With GLLB-SC, we obtain for 3C-SiC (uniaxial strain ∥ [001]: +2.4%) a hole mass (harmonic mean over directions) of 0.554 m_e. Experimentally, unstrained SiC (3C, F-43m) has a hole mass of 0.45 m_e.
With PBE+D3, we obtain for HgPbTe2 (No. 160) a hole mass (harmonic mean over directions) of 0.356 m_e.
Calculations on Sn3Si5 (No. 15) (uniaxial strain ∥ [100]: -1.2%) with LDA yield a hole mass (harmonic mean over directions) of 0.163 m_e, an energy relative to the unstrained cell of 1.339 meV/atom and a uniaxial stress, positive in tension of -1.505 GPa.
With PBEsol, we obtain for HgTe (P3221) a hole mass (harmonic mean over directions) of 0.619 m_e, a shear modulus (Hill average) of 14.94 GPa, a Young's modulus (Hill average) of 38.72 GPa, an elastic constant C11 of 48.07 GPa, an elastic constant C12 of 16.47 GPa and an elastic constant C13 of 25.81 GPa. When HgTe (F-43m) is measured, the hole mass is 0.5 m_e, the shear modulus is 14.6 GPa (290 K, Hill average from single-crystal stiffnesses) and the Young's modulus is 39.4 GPa (290 K, Hill average from single-crystal stiffnesses).